With DFT-r2SCAN, we obtain for V(O)⁰ in SrRuAlO₆ [P312] (27-atom cell, from the pure elements) a formation energy of 0.3 eV. With rev-vdW-DF2, we obtain for V(La)⁰ in LaNi₂Al₃ [P6/mmm] (36-atom cell, from the pure elements) (remark: doubtful: it includes the strain energy of another functional's geometry) a formation energy of 4.6 eV. Calculations on a neutral Zn-on-Ca antisite (next to 6 Cu and 6 P) in Ca3Cu2Zn2P4 [P-3m1] (33-atom cell, from the pure elements) with DFT-PBEsol yield a formation energy of 3.3 eV. With r2SCAN+rVV10, we obtain for V(O)⁰ in YAgPd₆O₈ [Pm3̄] (32-atom cell, from the pure elements) a formation energy of 3.0 eV.